compound & system & functional & remark & result \\
\hline
model 4 of the SiO$_2$/Si(001) interface & O atom (bonded to 2 Si at 1.63 to 1.64 Å with an angle of 138°; 3.2 Å from the defect's centre; 0.1 Å into the Si from the interface) at a Si dangling bond (backed by three Si, a centre of the Pb family) (charge 0; spin moment 1 μB; 1.3 Å into the Si from the interface) in a stack & PBEsol ΔSCF on HSE06 geometries & atoms' shifts narrowly missed their lab check; one small model of the interface; the mean of any spin-split line & core-level O 1s binding-energy shift (relative to the same atom without the defect) -0.14 eV \\
gaseous SeH(NHMe) & - & PBE0-D3(BJ) & - & dipole moment 1.67 D; HOMO energy -6.70 eV; calculated HOMO-LUMO gap 6.16 eV; zero-point energy 163.4 kJ/mol; standard entropy at 298 K 298 J/(mol K); harmonic wavenumber of the strongest infrared band 2300 cm-1 \\
amorphous HfO$_2$ with 6.7 OH/nm² & tetrakis(dimethylamido)hafnium adsorbed on a full inhibitor layer of methanesulfonic acid (bound by MeSO3H + OH* → CH3SO3* + H2O; 4.2 per nm²), less one molecule per cell,, in-plane cell area 1.19 nm² & HSE06-D3(BJ)//r2SCAN+rVV10 & not checked against measurements; one patch of a glass that a learned potential made; the reference layer relaxed to a lower form & molecular adsorption energy (negative if bound) -1.03 eV \\
Hf$_{0.5}$Zr$_{0.5}$O$_2$:Mg (Pca2₁, 3.12% cation-site substitution, 1.56% of O sites vacant for charge balance) & (111) thin film under -2% epitaxial strain, equal biaxial, one Zr$_{16}$Hf$_{15}$MgO$_{63}$ SQS supercell, single-domain, Cartesian 1 along the longest lattice vector of the polar cell, 3 along +P with fluorite as the zero of polarization & PBEsol & not checked against measurements & elastic constant C11 403 GPa; elastic constant C22 391 GPa; elastic constant C33 379 GPa; elastic constant C23 136 GPa; elastic constant C13 135 GPa; elastic constant C12 169 GPa \\
bare W(110) facet & reaction SiMe3* → SiMe2* + Me* (further dissociation; following SiMe3(NMe2) → SiMe3* + NMe2*; the grafted Si is bonded to three W of the surface), in-plane supercell area 1.13 nm² & transition-state theory on RPBE//r2SCAN+rVV10 & not checked against measurements & log10 of the rate constant of crossing the barrier in s⁻¹ (100 °C) 6.5; log10 of the rate constant of crossing the barrier in s⁻¹ (200 °C) 7.9; log10 of the rate constant of crossing the barrier in s⁻¹ (300 °C) 8.8; log10 of the rate constant of crossing the barrier in s⁻¹ (400 °C) 9.4 \\
the gas-phase dissociative ionization e⁻ + RhCp(CO)(PMe3) → RhCp(PMe3)⁺ + CO + 2 e⁻ & - & r2SCAN-D4//ωB97X-D3(BJ) & not checked against measurements & thermochemical threshold energy at 0 K 8.49 eV \\
Mo–CH$_3$C(CH$_2$)(CH$_3$)N bond cleavage in adsorbed Mo(CH$_3$C(CH$_2$)(CH$_3$)N) on Mo(111), with both fragments staying adsorbed & - & RPBE//rev-vdW-DF2 & - & activation barrier from the adsorbed reactant 0.86 eV \\
surface reaction CH$_3$C(CH$_3$)CH$_3$_ads → CH$_3$C(CH$_2$)CH$_3$_ads + H_ads on TiN(100), N/Ti termination & - & RPBE//rev-vdW-DF2 & a much lower path may exist & activation barrier from the adsorbed reactant 1.15 eV \\